Within HISS, an O vacancy with added N near the interface of amorphous Al2O3 on amorphous InGa3Zn2O8 (1.1 Å into the amorphous InGa3Zn2O8 from interface 1) (remark: one site in one model; includes a wider rearrangement of the stack; the same calculation in HSE06 missed its lab check) is found to have a +3/+2 CTL referenced to the VBM of amorphous InGa₃Zn₂O₈ of 2.57 eV.